| compound | symmetry | method | result |
|---|---|---|---|
| La3Rh2 | R-3 | r2SCAN meta-GGA | (ρλ)_max (worst transport axis) 39.2 ×10⁻¹⁶ Ω m²; transport spin polarization P_t -6 % |
| Sn3AgPt4Ba2 | P-4m2 | r2SCAN meta-GGA | Ba quadrupolar asymmetry parameter η_Q 0.17 |